First-principles data

amorphous phase of In-Ga-Zn-O with 4:2:3 cation stoichiometry, In atom (with a share of the trapped electrons; neighbours O at 2.09, 2.16 and 2.33 Å; nearest metal Zn at 2.63 Å; 4.2 Å from the defect) at interstitial H (charge -1; as a hydroxyl; nearest metals Ga at 2.2 Å, Zn at 2.2 Å, Ga at 2.5 Å, Zn at 2.6 Å and In at 3.1 Å) by HSE06 on r2SCAN geometries (remark: such values missed their lab check, which had only other elements; a learned potential made the glass; metals trap two of the electrons, and in HSE06 such forms are almost never as stable as charge +1; includes a lasting rearrangement of the glass) => ¹¹⁵In nuclear quadrupole coupling constant (C_Q) -441 MHz, electric-field-gradient (EFG) asymmetry η 0.46
In-Ga-O in the amorphous phase (In:Ga at. ratio 3:1), In atom (with a share of the trapped electrons; neighbours O at 2.06, 2.16, 2.27 and 2.47 Å; nearest metal In at 2.80 Å; 3.88 Å from the defect) at interstitial H (charge -1; as a hydroxyl; nearest metals In at 2.7 Å, In at 2.7 Å, In at 2.7 Å, In at 2.8 Å and In at 2.9 Å) by DFT-r2SCAN (remark: such values missed their lab check, which had only other elements; a learned potential made the glass; it may ionize in a larger cell; metals trap two of the electrons, and in HSE06 such forms are almost never as stable as charge +1) => ¹¹⁵In nuclear quadrupole coupling constant (C_Q) -358 MHz, electric-field-gradient (EFG) asymmetry η 0.83
amorphous InGaZnO4 (cooled at 3 K/ps), In atom (bonded to 5 O; 3.73 Å from the defect) at an O vacancy holding two H (charge +2; as one H on metal and a hydroxyl; the missing O was bonded to 3 Ga; nearest metals Ga at 1.6 Å, Ga at 2.1 Å, Ga at 2.7 Å, Ga at 2.9 Å and In at 3.4 Å) by LAK on r2SCAN geometries (remark: such values missed their lab check, which had only other elements; a learned potential made the glass; includes a lasting rearrangement of the glass) => ¹¹⁵In nuclear quadrupole coupling constant (C_Q) -217 MHz
In-Zn-O in the amorphous phase (In:Zn at. ratio 5:1), In atom (bonded to 5 O and 1 H; to 5 O without the defect; 1.98 Å from the defect) at an O vacancy holding one H (charge +1; as H on metal; the missing O was bonded to 4 In; nearest metals In at 2.2 Å, In at 2.3 Å, In at 2.5 Å, In at 2.7 Å and Zn at 2.9 Å) by DFT-r2SCAN (remark: such values missed their lab check, which had only other elements; a learned potential made the glass; the sign means little, as η is near 1) => ¹¹⁵In nuclear quadrupole coupling constant (C_Q) 228 MHz, electric-field-gradient (EFG) asymmetry η 0.98